First-principles data

CoNiPt2 in No. 119 by PET-OMat-S (machine-learned potential) → C44 100.2 GPa, ν (Hill average) 0.315, polycrystalline longitudinal elastic wave velocity vl 4.298 km s⁻¹, vt (polycrystal) 2.232 km s⁻¹, elastic-constant Debye temperature TD 313.0 K
CuTi in No. 187 by EAM (force field) (remark: doubtful: it relaxed to a cell whose proportions differ from the given one's by over 8%) → C44 37.02 GPa, ν (Hill average) 0.345, polycrystalline longitudinal elastic wave velocity vl 4.795 km s⁻¹, vt (polycrystal) 2.334 km s⁻¹, elastic-constant Debye temperature TD 316.1 K [lab value: Cu0.5Ti0.5 (alloy, amorphous): Debye temperature 326 K (calorimetric, melt-spun ribbon, from low-temperature T^3 term, pulse calorimetry); CuTi (amorphous): Poisson's ratio 0.36 (293 K)]
In2PAs in P-4m2 by PET-MAD-S 1.6 (machine-learned potential) → C44 37.04 GPa, ν (Hill average) 0.306, theoretical Vickers hardness (Hv, empirical model) 4.057 GPa, polycrystalline longitudinal elastic wave velocity vl 4.316 km s⁻¹, vt (polycrystal) 2.284 km s⁻¹, elastic-constant Debye temperature TD 253.2 K
NiSi2 in Fm-3m by LDA → C44 79.04 GPa